Simulation summary

F at the Ru(0001)/TiN(111) coincidence interface with N-terminated TiN, one solute atom per 1.01 nm², matched at 16:13 surface cells, rotated by 13.9°, TiN strained by 0.3% and 0.3%; r²SCAN (remark: this method missed its lab check; an idealized interface, with no sites tried inside the TiN); Rice-Wang change in the work of separation per solute atom (negative if embrittling) (solute on the TiN fracture surface) -3.41 eV; change in the work of separation per area (solute on the TiN fracture surface) -0.54 J/m²
Ge at the Σ11 (113)[1-10] symmetric tilt grain boundary in fcc Ir, one solute atom per 0.86 nm²; RPBE (remark: only its sign in r2SCAN was checked against measurements); Rice-Wang change in the work of separation per solute atom (negative if embrittling) (solute at its most stable site on either fracture surface) -1.96 eV
rhenium at the coincidence interface joining Mo(110) to a graphene bilayer, one solute atom per 1.12 nm², matched at 16:22 surface cells, rotated by 6.2°, graphene strained by -0.1% and -2.6%; r2SCAN+rVV10 (remark: the same calculation in r2SCAN missed its lab check; an idealized interface, with no sites tried inside the graphene); Rice-Wang change in the work of separation per solute atom (negative if embrittling) (solute on the graphene fracture surface) 7.66 eV; change in the work of separation per area (solute on the graphene fracture surface) 1.10 J/m²
W on a Ni site at the Σ9 (221)[1-10] symmetric tilt grain boundary of CsCl-structured NiAl, one solute atom per 0.74 nm²; RPBE (remark: not checked against measurements; the cut leaves faces that lie above the crystal's plain ones); Rice-Wang change in the work of separation per solute atom (negative if embrittling) (solute left where the cleavage finds it) 0.93 eV
B at the [1-10] Σ19 (116) symmetric tilt grain boundary in bcc W, one solute atom per 0.62 nm²; RPBE (remark: only its sign in r2SCAN was checked against measurements); Rice-Wang change in the work of separation per solute atom (negative if embrittling) (solute at its most stable site on either fracture surface) 0.09 eV
nitrogen at the coincidence-lattice interface between the (111) face of Cu and the (0001) face of Ti, one solute atom per 0.66 nm², matched at 4:3 surface cells, rotated by 30°, Ti strained by -0.6% and -0.6%; PBEsol (remark: the same calculation in r2SCAN missed its lab check; an idealized interface, with no sites tried inside the Ti; a lower, rearranged form isn't counted; the conductor would break within itself first); Rice-Wang change in the work of separation per solute atom (negative if embrittling) (solute on the Ti fracture surface) -1.08 eV
Bi segregated at the Σ9 (221)[1-10] symmetric tilt grain boundary in bcc Mo, one solute atom per 0.89 nm²; PBEsol (remark: only its sign in r2SCAN was checked against measurements); Rice-Wang change in the work of separation per solute atom (negative if embrittling) (solute left where the cleavage finds it) -1.91 eV
Ta segregant at the N-terminated Rh(111)/TiN(111) coincidence interface, one solute atom per 1.00 nm², matched at 16:13 surface cells, rotated by 13.9°, TiN strained by -0.4% and -0.4%; r²SCAN (remark: this method missed its lab check; an idealized interface, with no sites tried inside the TiN; the host has moments that may be an artifact); Rice-Wang change in the work of separation per solute atom (negative if embrittling) (solute on the TiN fracture surface) 1.02 eV; change in the work of separation per area (solute on the TiN fracture surface) 0.16 J/m²
Mg-for-Sc substitution at the Σ11 (113) symmetric [1-10] tilt GB in Al3Sc (L1_2), one solute atom per 1.11 nm²; PBEsol (remark: not checked against measurements); Rice-Wang change in the work of separation per solute atom (negative if embrittling) (solute at its most stable site on either fracture surface) -0.63 eV
Mn at a Si site of the [001] Σ5 (210) symmetric tilt grain boundary in C1 (CaF2-type) NiSi2, one solute atom per 1.30 nm²; r²SCAN (remark: not checked against measurements; the cut leaves faces that lie above the crystal's plain ones); Rice-Wang change in the work of separation per solute atom (negative if embrittling) (solute at its most stable site on either fracture surface) 0.33 eV; change in the work of separation per area (solute at its most stable site on either fracture surface) 0.04 J/m²; free-surface segregation energy from a substitutional site in bulk NiSi2 (negative if bound) (solute at its most stable site on either fracture surface) 0.32 eV
Mo-segregated W(001)/TiN(001) coincidence interface, one solute atom per 0.80 nm², matched at 8:9 surface cells, rotated by 45°, TiN strained by -0.2% and -0.2%; PBEsol (remark: the same calculation in r2SCAN missed its lab check; an idealized interface, with no sites tried inside the TiN); Rice-Wang change in the work of separation per solute atom (negative if embrittling) (solute on the TiN fracture surface) 4.86 eV
Co substituted on the Al sublattice at the Al-terminated θ-CuAl2(001) ‖ TiN(001) coincidence interface, one solute atom per 0.72 nm², matched at 1:4 surface cells, rotated by 0°, TiN strained by 0.3% and 0.3%; r²SCAN (remark: this method missed its lab check; an idealized interface, with no sites tried inside the TiN); Rice-Wang change in the work of separation per solute atom (negative if embrittling) (solute on the TiN fracture surface) 3.35 eV; change in the work of separation per area (solute on the TiN fracture surface) 0.75 J/m²
tungsten at the coincidence-lattice interface of rhodium (111) with the nitrogen-terminated (0001) face of WC-type TaN, one solute atom per 1.00 nm², matched at 16:13 surface cells, rotated by 13.9°, TaN strained by 1.5% and 1.5%; PBEsol (remark: the same calculation in r2SCAN missed its lab check; an idealized interface, with no sites tried inside the TaN; the fracture surfaces are metastable); Rice-Wang change in the work of separation per solute atom (negative if embrittling) (solute on the TaN fracture surface) 1.08 eV
Ru substituting for Sc at the coincidence interface of Al3Sc(111) with Ti(0001), one solute atom per 0.87 nm², matched at 1:4 surface cells, rotated by 0°, Ti strained by -1.6% and -1.6%; r²SCAN (remark: this method missed its lab check; an idealized interface, with no sites tried inside the Ti; the conductor would break within itself first); Rice-Wang change in the work of separation per solute atom (negative if embrittling) (solute on the Ti fracture surface) 2.63 eV; change in the work of separation per area (solute on the Ti fracture surface) 0.49 J/m²
Ga at the coincidence interface of Cu(111) with N-terminated TiN(111), one solute atom per 0.66 nm², matched at 4:3 surface cells, rotated by 30°, TiN strained by -2.4% and -2.4%; PBEsol (remark: the same calculation in r2SCAN missed its lab check; an idealized interface, with no sites tried inside the TiN); Rice-Wang change in the work of separation per solute atom (negative if embrittling) (solute on the TiN fracture surface) -0.91 eV
H segregated at the Σ5 (310)[001] symmetric tilt grain boundary in fcc Au, one solute atom per 0.54 nm²; PBEsol (remark: only its sign in r2SCAN was checked against measurements); Rice-Wang change in the work of separation per solute atom (negative if embrittling) (solute at its most stable site on either fracture surface) -0.52 eV
fcc Cu Σ17(410)[001] STGB with a solute Sc atom, one solute atom per 0.79 nm²; PBEsol (remark: only its sign in r2SCAN was checked against measurements); Rice-Wang change in the work of separation per solute atom (negative if embrittling) (solute at its most stable site on either fracture surface) 0.73 eV
Ag solute at the (11-23)[1-100] symmetrical tilt grain boundary in hcp Ru, one solute atom per 0.83 nm²; PBEsol (remark: only its sign in r2SCAN was checked against measurements); Rice-Wang change in the work of separation per solute atom (negative if embrittling) (solute at its most stable site on either fracture surface) -1.37 eV
Mo at the coincidence interface of Ir(111) with N-terminated wurtzite AlN(000-1), one solute atom per 0.77 nm², matched at 4:3 surface cells, rotated by 30°, AlN strained by 1% and 1%; r²SCAN (remark: this method missed its lab check; an idealized interface, with no sites tried inside the AlN; the fracture surfaces are metastable); Rice-Wang change in the work of separation per solute atom (negative if embrittling) (solute on the Ir fracture surface) -0.17 eV; change in the work of separation per area (solute on the Ir fracture surface) -0.04 J/m²
Ti on the Al site at the coincidence interface between IrAl(110) and O-terminated α-quartz SiO2(0001), one solute atom per 1.27 nm², matched at 10:6 surface cells, rotated by 0°, SiO2 strained by 1.4% and -0.6%; RPBE (remark: the same calculation in r2SCAN missed its lab check; an idealized interface, with no sites tried inside the SiO2; the partner has distorted; the conductor would break within itself first; the fracture surfaces are metastable; the bare oxygen-rich face may have a lower form); Rice-Wang change in the work of separation per solute atom (negative if embrittling) (solute on the IrAl fracture surface) 0.51 eV
substitutional Co on Si sites at the (114)[1-10] symmetric tilt grain boundary of C11b-MoSi2, one solute atom per 0.81 nm²; r²SCAN (remark: not checked against measurements; the host has moments that may be an artifact; the fracture surfaces are metastable); Rice-Wang change in the work of separation per solute atom (negative if embrittling) (solute at its most stable site on either fracture surface) 1.48 eV; change in the work of separation per area (solute at its most stable site on either fracture surface) 0.29 J/m²; free-surface segregation energy from a substitutional site in bulk MoSi2 (negative if bound) (solute at its most stable site on either fracture surface) -1.21 eV
Pd at the Mo(110)/bcc Ta(110) coincidence interface, one solute atom per 0.63 nm², matched at 9:8 surface cells, rotated by 19.5°, Ta strained by 1.1% and 1.1%; r²SCAN (remark: this method missed its lab check; an idealized interface, with no sites tried inside the Ta; an atom of the conductor has entered the other material); Rice-Wang change in the work of separation per solute atom (negative if embrittling) (solute on the Ta fracture surface) -1.97 eV; change in the work of separation per area (solute on the Ta fracture surface) -0.50 J/m²
Mo on the Al site at the coincidence interface between RuAl(110) and O-terminated α-quartz SiO2(0001), one solute atom per 1.26 nm², matched at 10:6 surface cells, rotated by 0°, SiO2 strained by 1.1% and -1%; PBEsol (remark: the same calculation in r2SCAN missed its lab check; an idealized interface, with no sites tried inside the SiO2; the partner has distorted; the interface was relaxed in a higher electronic state; the conductor would break within itself first; the fracture surfaces are metastable; the bare oxygen-rich face may have a lower form); Rice-Wang change in the work of separation per solute atom (negative if embrittling) (solute on the RuAl fracture surface) 0.04 eV
molybdenum at the coincidence interface of iridium (111) with silicon-terminated 3C-SiC(111), one solute atom per 0.77 nm², matched at 4:3 surface cells, rotated by 30°, SiC strained by 1.9% and 1.9%; r²SCAN (remark: this method missed its lab check; an idealized interface, with no sites tried inside the SiC; the conductor would break within itself first; includes a transfer of charge that parted faces wouldn't have); Rice-Wang change in the work of separation per solute atom (negative if embrittling) (solute on the SiC fracture surface) 2.66 eV; change in the work of separation per area (solute on the SiC fracture surface) 0.55 J/m²